Computed values

compound, symmetry, theory, bulk modulus [GPa], experiment
Sr3FeWO7, I4mm, r2SCAN+U, 132, -
orthorhombic Al2Ba3Sn2, Immm, r2SCAN+rVV10, 35, -
monoclinic NbTe3, P21/m, r2SCAN+rVV10, 41, -
monoclinic BPt6, C2/c, r²SCAN, 248, -
orthorhombic La2O5Sr2, Cmce, GGA-PBEsol, 111, -
rhombohedral Bi3Sc4Se, R-3m, r²SCAN, 68, -
B2 WMo, Pm-3m, r²SCAN, 298, -
orthorhombic CuSSc2, Cmcm, r²SCAN, 99, -
K4IrO4, C2/m, r²SCAN, 34, -
Sr2Ga2TaSbO10, P-1, r²SCAN, 113, -
monoclinic O2Zr, P21/c, r²SCAN, 189, "bulk modulus 210 GPa (O2Zr type, 7-coordinated)"
Ga2Ti7O6, C2/m, r²SCAN, 179, -
orthorhombic CRe2SiY, Pnma, GGA-PBEsol, 218, -
monoclinic Bi7Cs3Se12, Cm, r²SCAN, 28, -
cubic Co2O4Zn, Fd-3m, r2SCAN+U, 229, -
monoclinic Ca2GaIrO6, P21/c, r²SCAN, 181, -